Compound & Space group & System & Method & Remark & Result \\
\hline
the Σ19 (331) twin boundary in B20 CoSi & - & - & LDA + Landauer transport & the same calculation in r2SCAN missed its lab check on pure metals' clean boundaries; sensitive to the cell, as the crystal has few channels; its magnetic state is unsure & areal resistance 23.4 fΩ m²; average electron reflection coefficient 64.9 %; Landauer G/A 0.02771 ×10¹⁵ S/m² \\
bulk HfF$_4$ crystal & C2/c & etch reaction HfF4(s) + 2 CH3CN(g) → HfF4(CH3CN)2(g) & r²SCAN+rVV10 & - & overall reaction energy, normalized per atom removed 1.33 eV \\
GaAs & - & Mg–As complex (MgGa–AsGa), lowest formation energy configuration for each q & r2SCAN meta-GGA & - & relaxation volume of the defect with charge 0 14.6 Å³; (dE_f/dε_∥)_min over orientations, (001) biaxial strain, tension positive, q = 0 -76 meV/%; max. slope of formation energy vs. (001) biaxial tensile strain across orientational variants of the defect, charge 0 -75 meV/%; strain derivative of the defect formation energy for uniaxial stress along [110] (tensile strain positive), charge state 0, minimum over defect orientations -49 meV/%; highest slope of formation energy vs. tensile strain among defect orientations, uniaxial stress along [110], charge 0 -25 meV/% \\
corundum (Al$_2$O$_3$) & - & Ta interstitial (Ta$_\text{i}$), net spin moment: 2 μB for charge +1, 1 μB for charge 0 & HSE06 hybrid DFT & such energies were too low in their lab check & vertical optical transition energy for electron ionization at q = 0 2.89 eV; classical (Franck-Condon) emission energy for radiative hole capture at charge 0 5.23 eV \\